With r2SCAN, we obtain for Ta2MnRu in P4/mmm a magnetic moment of 0.00 μB per atom.